DFT results

WFeRhIr intermetallic (I-4m2) / DFT-r2SCAN / occupation n_5d per Ir atom: 7.9 / normalized first moment of the occupied Ir 5d projected density of states about EF: -3.58 eV
barium iridium oxide (Ba3IrO6) (P4/mnc) / DFT-HSE06 / calculated direct band gap: 1.96 eV
Sr2Pd4GaSn3 intermetallic (P-4m2) / DFT-r2SCAN / reflectivity at 450 nm: 47 % / reflectivity at 550 nm: 69 % / reflectivity at 633 nm: 74 % / reflectivity at 650 nm: 75 %
In3Ta3O6(BO3)2 (P-62m) / r2SCAN shifted to the HSE06 gap / refractive index n (λ → ∞): 2.27 / electronic dielectric constant: 5.17 / refractive index at 589 nm: 2.38 / optical birefringence (λ → ∞): 0.031 / 589 nm birefringence: 0.043 / threshold energy for direct absorption of 1 per micrometer: 2.98 eV
lanthanum fluoride molybdate (P21/c) / DFT-r2SCAN / formation energy: -3.1 eV per atom
NiPd3Cu4 (P4/mmm) / DFT-r2SCAN / magnetic moment at the Ni site: 0.63 μB
magnesium zinc manganese oxide (Mg14ZnMnO16) (P4/mmm) / r2SCAN+U / electron DOS effective mass: 0.37 m_e / effective density of states in the conduction band at room temperature: 5.6e+18 cm^-3 / energy separation to the next conduction band of the same spin: 1.37 eV / effective mass of holes: 3.2 m_e / density of states effective mass of holes: 6.6 m_e / NV (300 K): 4.2e+20 cm^-3
GdGa2 intermetallic (P6/mmm) / DFT-r2SCAN / color coordinate L*: 72 / a* value: 3 / b* (CIELAB color): -1 / CIELAB chroma: 3